First-principles data

Task: estimate the r²SCAN result for Ga5Pt2Sr (space group Immm).
Answer: absorption of a small sphere in water (400 to 700 nm) 17 μm²/μm³ and absorption of a small sphere in water (700 to 1350 nm) 4.1 μm²/μm³

Q: What does r2SCAN + SOC give for ZnCu2Mn (space group Fm-3m)?
A: The orbital moments (spins along a, Mn) is 0.005 μB and the orbital moments (spins along a, Cu) is 0.005 μB.

Task: estimate the HSE06 result for RhNiSr3O6 (space group R-3c).
Answer: mean electron effective mass 8.70 electron masses

Task: estimate the r²SCAN result for Hf2Zn3Ga (space group Pmm2).
Answer: interband ε2 (3 eV) 12 and interband ε2 (5 eV) 13

Q: What does r²SCAN give for GaCu4Ge (space group Imma)?
A: The nearest neighbours (Cu–Ge) is 2.45 Å, the nearest neighbours (Cu–Ga) is 2.52 Å and the nearest neighbours (Cu–Cu) is 2.54 Å.

Q: What does r2SCAN+rVV10 give for SnO (space group I4/m)?
A: The mean Bader basin volume (Sn) is 27.0 Å³ and the mean Bader basin volume (O) is 15.6 Å³.

Task: estimate the r2SCAN+rVV10 result for CsK4AgP2 (space group P63/mmc).
Answer: hole mass (in the ab plane) 6.0 m_e and hole mass (along c) 9.7 m_e

Q: What does r2SCAN+rVV10 give for C5H4OS3 (space group P21/c)?
A: The nearest neighbours (C–H) is 1.09 Å, the nearest neighbours (C–O) is 1.21 Å, the nearest neighbours (C–C) is 1.35 Å and the nearest neighbours (C–S) is 1.72 Å.

Task: estimate the r2SCAN shifted to the HSE06 gap result for CuBaF5 (space group Imma).
Answer: refractive index at long wavelengths 1.65, electronic permittivity 2.73, refractive index at 589 nm 1.70, birefringence at long wavelengths 0.106, birefringence at 589 nm 0.140 and Abbe number 16

Task: estimate the r²SCAN result for Rh6CaGe3Si (space group P-6m2).
Answer: nearest neighbours (Rh–Si) 2.44 Å, nearest neighbours (Rh–Ge) 2.47 Å and nearest neighbours (Ca–Ge) 3.08 Å

Task: estimate the r2SCAN+rVV10 result for La2SeS (space group R-3m).
Answer: interband ε2 (3 eV) 2.8 and interband ε2 (5 eV) 5.8

Task: estimate the r²SCAN result for Zn2AuCu3 (space group C2/c).
Answer: absorption of a small sphere in water (400 to 700 nm) 25 μm²/μm³ and absorption of a small sphere in water (700 to 1350 nm) 1.6 μm²/μm³

Q: What does r²SCAN give for CdCa3S4 (space group P4/mmm)?
A: The electrons per atom (filled shells, Cd 4d) is 10, the band centre from the valence band top (filled shells, Cd 4d) is -7.62 eV, the electrons per atom (filled shells, S 3p) is 5.4 and the band centre from the valence band top (filled shells, S 3p) is -1.67 eV.

Q: What does r2SCAN+rVV10 give for the 119Sn Mössbauer effect in SnIn2HgI4 (space group C2/m)?
A: The isomer shift against CaSnO3 or SnO2 (Sn) is 4.00 mm/s, the quadrupole splitting (Sn) is -0.09 mm/s, the field gradient Vzz (Sn) is 0.98 ×10²¹ V/m² and the field gradient's asymmetry (Sn) is 0.90.

Task: estimate the r²SCAN result for Ag3CoC6N6 (space group P-31m).
Answer: formation energy 0.36 eV per atom

Task: estimate the r²SCAN result for SnIn3Ba2 (space group Cm).
Answer: reflectance (450 nm) 56 %, reflectance (550 nm) 53 %, reflectance (633 nm) 51 % and reflectance (650 nm) 51 %

Q: What does r²SCAN give for GaZn4Ca5 (space group P4/mmm)?
A: The interband ε2 (0.5 eV) is 44, the interband ε2 (0.75 eV) is 19, the interband ε2 (1 eV) is 9.6, the interband ε2 (1.25 eV) is 6.7, the interband ε2 (1.5 eV) is 6.6 and the interband ε2 (2 eV) is 9.1.

Q: What does r²SCAN give for Ga2NbHf3 (space group Cmmm)?
A: The states at the Fermi level is 0.69 per eV per atom.

Task: estimate the r²SCAN result for ReSrH9 (space group P63/mmc).
Answer: elastic constant (C11) 64.3 GPa, elastic constant (C12) 21.6 GPa, elastic constant (C13) 23.5 GPa, elastic constant (C33) 90.2 GPa and elastic constant (C44) 17.2 GPa

Q: What does r2SCAN+rVV10 give for RuAg6Cl12 (space group R-3)?
A: The states at the Fermi level per eV per atom of its element (Ag 4d) is 0.33, the states at the Fermi level per eV per atom of its element (Ru 4d) is 1.00 and the states at the Fermi level per eV per atom of its element (Cl 3p) is 0.26.

Q: What does r²SCAN give for Pt3IrRh12 (space group P4/mmm)?
A: The states at the Fermi level is 1.35 per eV per atom.

Q: What does r²SCAN give for Cr2Mn2Fe2GeSi (space group P-4m2)?
A: The permittivity at 633 nm (ε1) is -1.5 and the permittivity at 633 nm (ε2) is 30.

Task: estimate the r2SCAN + SOC result for InAg2CsCl6 (space group R3).
Answer: valence spin splitting 56 meV and conduction spin splitting 0.00 meV

Task: estimate the r²SCAN result for IrCoCaGe2 (space group I-4m2).
Answer: sizes of spin moments (with spin-orbit coupling, Co) 0.35 μB